C_O-H complex near the a-Al2O3/a-InGaZnO4 interface (3.5 Å deep in a-InGaZnO4, measured from interface 2) was studied in HSE06 (remark: one site in one model; includes a wider rearrangement of the stack; an unsure charge correction; the passivant doesn't stay bonded at the defect; not checked against measurements), where its H binding energy relative to interstitial H 4.7 Å into a-InGaZnO4, positive if bound, EF at the VBM of a-InGaZnO4 equals -0.90 eV, its E_bind (> 0 if bound) relative to interstitial H 4.7 Å into amorphous InGaZnO4, EF at mid-gap (a-InGaZnO4) equals -0.90 eV and its binding energy versus interstitial H 4.7 Å into amorphous InGaZnO4, positive if bound, n-type limit with EF at the a-InGaZnO4 CBM equals -0.42 eV.